Simulation summary

Q: What does HSE06 ΔSCF on r2SCAN geometries give for a vacancy of Se next to a vacancy of Se in 2H-WSe2 (P63/mmc) (2H polytype, at the measured lattice, charge 0, atom: W with 4 Se at 2.53 to 2.54 Å and 2 W at 2.80 Å, 2.3 Å from the defect) (remark: such values missed their lab check, which had only other elements)?
A: The binding-energy shift of the W 4f photoemission peak from its position in the defect-free material is 0.01 eV.